Computed values

Calculations on a (010) film of FePd5 (about 11 Å thick) with WC yield a mean density of states in a window of roughly ±0.2 eV centred on EF of 0.965 states/eV per atom, a spin polarisation of the electronic states near the Fermi level of -24.01 % and a largest single-site spin moment (m_max) of 3.299 μB.